First-principles data

Cu (copper) in No. 225, Ni_Cu–P_Cu defect pair, separated by 4.39 Å, their lattice sites by 4.37 Å, 2 host atoms adjacent to both, 108-site supercell / DFT-r2SCAN / minimum P-Cu distance 2.52 Å / distance of the phosphorus atom from its nominal lattice position 0.01 Å